When Ru at the Σ3 (112)[1-10] twin (coherent, symmetric tilt) in bcc W (substitutional at W site, 2.71 solute atoms/nm²) is calculated with PBEsol + Landauer transport (remark: the same calculation in r2SCAN missed its lab check on pure metals' clean boundaries; the functionals differ widely on the added resistance; may not be converged), the solute-induced increase in specific grain boundary resistance is 0.045 fΩ m², the AR is 1.01 fΩ m², the ⟨R⟩, average electron reflection probability is 48.2 % and the Landauer conductance per unit cross-sectional area is 0.4773 ×10¹⁵ S/m².
When fcc-Ir bicrystal with interstitial C at the asymmetric Σ27 (1 -4 1)/(-11 -4 5) interface, 35.4° misorientation (rank 18 among 148 sites, lowest MLIP energy first, solute density 1.06 nm⁻²) is calculated with LAK + Landauer transport (remark: the same calculation in r2SCAN missed its lab check on pure metals' clean boundaries), the solute-induced increase in specific grain boundary resistance is 0.011 fΩ m², the AR is 0.660 fΩ m², the average probability that an electron coming from the (1 -4 1) grain is reflected is 57.3 %, the average probability that an electron coming from the (-11 -4 5) grain is reflected is 56.5 % and the Landauer conductance per unit cross-sectional area is 0.8624 ×10¹⁵ S/m².
We ran PBEsol + Landauer transport on Cl impurity at the Σ27 (115)/[1-10] symmetric tilt grain boundary in fcc Cu (substitutional at Cu site, 3.01 solute atoms/nm²) (remark: the same calculation in r2SCAN missed its lab check on pure metals' clean boundaries; may depend on the cell's size; the solute changed the boundary's structure; may not be converged) and found that its solute-induced increase in specific grain boundary resistance is 0.284 fΩ m², its AR is 0.405 fΩ m², its ⟨R⟩, average electron reflection probability is 31.5 % and its Landauer conductance per unit cross-sectional area is 0.7762 ×10¹⁵ S/m².